Sc₂Zr₈O₁₉ [P4̄m2, no. 115], conduction-band electrons
functional: r2SCAN + SOC
Seebeck coefficient at 600 K (doping 1e+18 per cm³): -522 μV/K
Seebeck coefficient at 600 K (doping 1e+19 per cm³): -324 μV/K
Seebeck coefficient at 600 K (doping 1e+20 per cm³): -129 μV/K

Sr5Au2Ga [I4/mcm], 197Au Mössbauer spectrum
functional: r²SCAN
quadrupole splitting (Au): -1.57 mm/s
field gradient Vzz (Au): -14.1 ×10²¹ V/m²
field gradient's asymmetry (Au): 0.56

KHg₂AuBr₈ [P1̄, no. 2], Mössbauer signal from 197Au nuclei
functional: r2SCAN+rVV10
quadrupole splitting (Au): -0.61 mm/s
field gradient Vzz (Au): -5.19 ×10²¹ V/m²
field gradient's asymmetry (Au): 0.85

Ta11Nb [Cmmm]
functional: r²SCAN
lowest plasmon: 20.21 eV

ScPtCu [Cmcm, no. 63]
functional: r²SCAN
field gradient Vzz (Pt): -21.8 ×10²¹ V/m²
field gradient's asymmetry (Pt): 0.39

FeRuRh₆ [P4/mmm, no. 123]
functional: r2SCAN + SOC
magnetic anisotropy constant: 0.31 MJ/m³
magnetic anisotropy energy: 0.21 meV per magnetic atom

a-HfO₂, Co interstitial (Coᵢ), mean over sites
functional: r²SCAN
remark: the same calculation in HSE06 failed its lab check; a learned potential made the glass
transition level above valence band (+4/+3): 0.04 eV
transition level above valence band (+4/+2): 0.40 eV

InAlN₂ [Pna2₁, no. 33], In-on-Al antisite (In_Al), in equilibrium with the phases into which the crystal would decompose
functional: r2SCAN with HSE06 band edges
formation energy with Fermi level at valence band top (charge 0): 0.46 eV

1T-TaSe₂ contact to 1L MoSi₂N₄
functional: r2SCAN+rVV10
change of vacuum level on adding the sheet: -0.157 eV

CuRh₂F₁₁ [Iba2, no. 45]
functional: r2SCAN+rVV10
magnetisation: 0.24 T

BaCuScSe₃ [Cmcm, no. 63]
functional: HSE06 + SOC
undoped conductivity over relaxation time (600 K): 5.6e-06 ×10¹⁸ per Ω m s

La4Mg [I4/mmm]
functional: r²SCAN
field gradient Vzz (Mg): -0.30 ×10²¹ V/m²
quadrupole coupling size (Mg): 1.42 MHz
highest NQR line (Mg): 0.427 MHz